DFT results

monoclinic PtS<sub>4</sub>Sn (space group C2/m, #12); PBE+D3(BJ) (remark: doubtful); hole effective mass m<sub>h</sub>* harmonically averaged over directions 0.590 mₑ
α-Cl<sub>3</sub>CsPb; RPBE; hole effective mass m<sub>h</sub>* harmonically averaged over directions 0.273 mₑ; Hill shear modulus 8.70 GPa; Young's modulus E in the Hill approximation 22.55 GPa; single-crystal elastic constant C11 39.43 GPa; single-crystal elastic constant C12 7.97 GPa [measured: shear modulus = 5.67 GPa (cubic perovskite, 323 K, Hill average of single-crystal constants, pulse ultrasonic elastic constants)]
monoclinic C<sub>2</sub>O<sub>6</sub>Ti (space group C2, #5); GGA-PBE (remark: doubtful); hole effective mass m<sub>h</sub>* harmonically averaged over directions 2.495 mₑ
monoclinic GeHf<sub>2</sub>N<sub>4</sub> (space group Pm, #6); GGA-PBEsol (remark: doubtful); hole effective mass m<sub>h</sub>* harmonically averaged over directions 2.047 mₑ
monoclinic S<sub>6</sub>Sn<sub>2</sub>Zr (space group C2/m, #12), (001)-plane biaxial strain: -2.25%, cell clamped out of plane; LDA; hole effective mass m<sub>h</sub>* harmonically averaged over directions 0.634 mₑ
rhombohedral CdMgS<sub>5</sub>Zn<sub>3</sub> (space group R3m, #160); GGA-PBE; hole effective mass m<sub>h</sub>* harmonically averaged over directions 0.550 mₑ
monoclinic HfO<sub>8</sub>Ti<sub>2</sub>Zr (space group C2/m, #12), ε<sub>biax</sub> = -0.5% in the (100) plane; LAK; hole effective mass m<sub>h</sub>* harmonically averaged over directions 2.020 mₑ
trigonal Bi<sub>3</sub>SeTe<sub>2</sub> (space group P3m1, #156); r²SCAN+D4 (remark: doubtful: the gap is so narrow that the bands may be inverted); hole effective mass m<sub>h</sub>* harmonically averaged over directions 0.137 mₑ
rhombohedral AsBGaP (space group R3m, #160); r²SCAN+rVV10; hole effective mass m<sub>h</sub>* harmonically averaged over directions 0.220 mₑ
tetragonal NaO<sub>3</sub>Sb (space group P4/mbm, #127); vdW-DF2 (remark: doubtful); hole effective mass m<sub>h</sub>* harmonically averaged over directions 1.354 mₑ
cubic antiperovskite ClNa<sub>3</sub>O, (111)-plane biaxial strain: +2%, cell clamped out of plane; PBEsol+D3(BJ); hole effective mass m<sub>h</sub>* harmonically averaged over directions 1.659 mₑ; strain energy 3.701 meV atom⁻¹; average in-plane normal stress (+ tensile, − compressive) 1.723 GPa
rhombohedral Cd<sub>5</sub>S<sub>6</sub>Zn (space group R3, #146); PBE+D3(BJ); hole effective mass m<sub>h</sub>* harmonically averaged over directions 0.357 mₑ